DFT results

compound; symmetry; system; functional; remark; result
V2SiN2S2 (11-20) surface; P-6m2; slab thickness = 4.5 Å; hybrid DFT (HSE06); doubtful; WF 6.13 eV
CdBeSSe; P3m1; -; r2SCAN+rVV10; -; m_e* 0.19 m0
Mo2CoNi; I4/mmm; (100) surface, 5.5 Å film; DFT (LDA); -; WF 4.63 eV
GaIn5P6; C222; -; DFT (r2SCAN); -; "calculated widest gap in the density of states around E_F 1.155 eV; calculated energy of the lowest unoccupied state relative to the highest occupied state 1.155 eV"
ZnRu2W; Fm-3m; neutral tungsten monovacancy (V(W)), 32-atom supercell, referenced to the pure elements; MACE-MPA-0 (machine-learned potential); -; formation energy 2.32 eV
Co5Si3; P63/mcm; -; AM05; -; "density of states N(E) averaged over approximately E_F ± 0.4 eV 1.022 states/eV per atom; spin polarisation near the Fermi level -37.46 %; largest local spin magnetic moment μ_spin 0.682 μB"
Fe2Co3; R-3m; (0001) surface, 12.1 Å film; WC; -; "density of states N(E) averaged over approximately E_F ± 0.2 eV 0.836 states/eV per atom; spin polarisation near the Fermi level -64.67 %; largest local spin magnetic moment μ_spin 2.638 μB"
NbSi4C5; P3m1; iron on the niobium site (Fe(Nb)), 1 out of 7; GAM; -; "density of states N(E) averaged over approximately E_F ± 0.4 eV 0.145 states/eV per atom; total spin magnetic moment of the cell 0.003 μB; largest local spin magnetic moment μ_spin 2.819 μB"